Computed values

We ran r²SCAN+rVV10 on the reaction PH2C(CH3)3(g) → PH2* + C(CH3)3* (dissociative adsorption; the two halves go to the two atoms of one dimer) at whichever two nearby dimer atoms give the lowest path (bare Si and bare Si) on clean Si(001)-2x1 (2.36 nm² slab cell) and found that its zero-point energy correction to the adsorption energy before reaction is 0.04 eV and its zero-point energy correction to the reaction energy from the separated reactants to the product is 0.00 eV.

We ran scalar-relativistic r²SCAN on a free pair of neutral nickel and ruthenium atoms (lowest electronic state obtained, classical binary collision, repulsive part of the potential only, energy in the centre-of-mass frame) (remark: not checked against measurements) and found that its transport cross section at 100 eV is 3.74 Å², its transport cross section at 300 eV is 2.41 Å², its transport cross section at 1000 eV is 1.38 Å² and its transport cross section at 3000 eV is 0.752 Å².

When O interstitial in amorphous InGaZnO4 (at a site where it rests at charge 0 as a peroxide ion, with O bonded to Ga at 2.05 Å, and O bonded to In at 2.15 Å, In at 2.21 Å, In at 2.65 Å) is calculated with DD-PBE0 (remark: a learned potential made the glass; not checked against measurements, and a related check on crystals missed; a single hole may be bound too weakly; one site in one model), the E_c − ε(0/-1) is 0.85 eV, the E_c − ε(-1/-2) is 1.47 eV, the acceptor ionization energy (0/-1) is 2.58 eV and the ε(-1/-2) − E_v is 1.96 eV.

When the gas-phase dissociative electron attachment e⁻ + ZnMe2(NHMe2) → ZnMe(NHMe2)⁻ (as loosely held pieces) + CH3 is calculated with PBE0-D3(BJ)//ωB97X-D3(BJ) (remark: not checked against measurements), the thermochemical threshold at 0 K is 2.41 eV.

When an unsupported 6-cation-layer HfO2 (001) slab cleaved from the monoclinic P21/c phase (26 Å² surface cell, 2 H2O added to each of the top and bottom faces) is calculated with HSE06 on r²SCAN+rVV10 geometries (remark: not checked against measurements; sensitive to the arrangement of H), the absolute vacuum-level difference between the two surfaces is 0.01 eV and the ionisation energy change ΔIE from the bare film (bulk band-edge reference, two-face average) is -1.51 eV.

We ran transition-state theory on optB88-vdW//r²SCAN+rVV10 on the reaction MeSH → SMe* + H* (by S-H scission; MeSH = methanethiol) on clean (110) surface of molybdenum (10 Pa gas pressure, 1.12 nm² cell) (remark: r2SCAN+rVV10 missed its lab check on sticking probabilities; with estimated vibrations) and found that its log10 of the net turnover frequency in s⁻¹ at 150 °C, neglecting competing reactions is 4.6, its log10 of the net turnover frequency in s⁻¹ at 250 °C, neglecting competing reactions is 4.5, its log10 of the net turnover frequency in s⁻¹ at 350 °C, neglecting competing reactions is 4.5 and its log10 of the net turnover frequency in s⁻¹ at 450 °C, neglecting competing reactions is 4.5.

When TiI4 adsorbed on amorphous SiO2 with 4.1 OH per nm² (1.45 nm² cell) is calculated with transition-state theory on optB88-vdW//r²SCAN+rVV10 (remark: not checked against measurements; one patch of a glass that a learned potential made; the slab has a lower form), the Arrhenius E_a for molecular desorption at 250 °C is 0.74 eV, the log10 k_des (k_des in s⁻¹) for desorption of the intact molecule at 150 °C is 9.4, the log10 k_des (k_des in s⁻¹) for desorption of the intact molecule at 250 °C is 11.1, the log10 k_des (k_des in s⁻¹) for desorption of the intact molecule at 350 °C is 12.3 and the log10 k_des (k_des in s⁻¹) for desorption of the intact molecule at 450 °C is 13.1.

We ran r²SCAN+rVV10 on the etch step HBr(g) → Br (on 1 Al) + H (on 1 O) (HBr splitting its H-Br bond, starting over Al and O) on adsorbate-free amorphous Al2O3 (periodic slab with a lateral area of 1.11 nm²) (remark: not checked against measurements; one patch of a glass that a learned potential made) and found that its energy change on adsorption of the intact reactant (negative if bound) is -0.59 eV and its energy change on forming the product from the separated reactants is -2.40 eV.

When an O vacancy near the interface in Hf0.5Zr0.5O2/SiO2/Si(001) (2.3 Å into the amorphous SiO2 from interface 3, the second interface of SiO2 with Hf0.5Zr0.5O2, at a site bonded to 2 Si, Fermi level at the VBM of Si, against O2 molecules) is calculated with HISS (remark: one site in one model; not checked against measurements), the defect formation energy in charge state 0 is 6.05 eV.

When individual Hf atom on free-standing graphene with a pore-6 defect (six atoms of one ring removed) and 6 N substitutionals on the rim sites (where the atom settles on the sheet) is calculated with r²SCAN+rVV10 (remark: this method missed its lab check), the atom-to-midplane distance of the sheet is 0.00 angstrom.

We ran DFT (r2SCAN) on tetragonal Cu2As (P4/nmm) (remark: not checked against measurements) and found that its G/A (ballistic) across (001) is 0.611 ×10¹⁵ S/m², its G/A (ballistic) across (100) is 0.776 ×10¹⁵ S/m², its G/A (ballistic) across (110) is 0.772 ×10¹⁵ S/m², its G/A (ballistic) across (101) is 0.723 ×10¹⁵ S/m², its G/A (ballistic) across (111) is 0.746 ×10¹⁵ S/m² and its direction-averaged specific Sharvin conductance is 0.724 ×10¹⁵ S/m².

We ran DD-r²SCAN on interstitial Ir in 4H-SiC (P63mc) (net spin 0 μB at charge +3 and 1 μB at charge +2) (remark: one charge is never the lowest (negative U); such values missed their lab check) and found that its emission FWHM at 0 K for electron capture in charge state +3 is 0.33 eV and its PL band width W(0 K) for hole capture by the +2 state is 0.44 eV.

We ran optB88-vdW//rev-vdW-DF2 on MoCp2 adsorbed on Mo/Si-terminated tetragonal MoSi2(110) (remark: the same calculation in rev-vdW-DF2 missed its lab check) and found that its E_f [reference phases: Mo(s), CH4(g), H2(g)] is 9.79 eV.

We ran r²SCAN on r²SCAN+rVV10 geometries on an O atom (bonded to C, and to Ir of the surface) of intact adsorbed HCOOH on pristine iridium (111) substrate (adsorbate coverage of 0.98 per nm²) and found that its ground-state q_Bader(O) is -1.15 e, its O Bader charge (core-hole state, incl. hole charge) is -0.72 e and its Bader electrons gained by the adsorbate upon core-hole creation (overestimates the charge transfer) is 0.59.

When the gas-phase dissociative electron attachment e⁻ + PhNMe2 → Ph⁻ + NMe2 (parent molecule: N,N-dimethylaniline) is calculated with B2GP-PLYP-D3(BJ)//ωB97X-D3(BJ) (remark: not checked against measurements), the thermochemical threshold at 0 K is 2.93 eV.

We ran a collision-limit estimate on r²SCAN-D4//PBE0-D3(BJ) on the gas-phase reaction SnI4 → SnI3 + I (remark: not checked against measurements) and found that its upper-bound log10 k(p→∞) at 200 °C, with k in s⁻¹ is -4.9, its upper-bound log10 k(p→∞) at 300 °C, with k in s⁻¹ is -1.0 and its upper-bound log10 k(p→∞) at 400 °C, with k in s⁻¹ is 1.8.